Computed values

At the AM05 level, Si substituting for Ge (next to 4 Ge and 4 Hf) in HfAgGe2 (P4/nmm) (1 in 16) shows a D(E) averaged from about 0.4 eV below to about 0.4 eV above EF of 0.404 states/eV per atom.
At the GGA-PBEsol level, the point defect v_N^{0} (site 3 of 3) in Nb5MoC3N3 (P3m1, #156) (48-atom simulation cell) shows a D(E) averaged from about 0.4 eV below to about 0.4 eV above EF of 0.382 states/eV per atom.